## monoclinic Ta2PdS6 (space group C2/m, no. 12)
PET-OMAD-S (machine-learned potential) results
remark: doubtful: it includes the strain energy of another functional's geometry
ΔH_f: -0.91 eV per atom

## (0001)-oriented C40 TaGe2 surface, film 6.7 angstroms in thickness
PET-OMat-S (machine-learned potential) results
surface formation energy: 1.51 J/m²

## rhombohedral AlBSb2 (space group R3m, no. 160)
DFT-PBEsol results
unit cell dimension a: 4.001 Å
c-axis length: 20.30 Å

## (11-20)-oriented trigonal CoNiAsSb surface (space group P3m1, no. 156), film 7.4 angstroms in thickness
DFT (LDA) results
DOS within ~0.2 eV of E_F: 0.777 states/eV per atom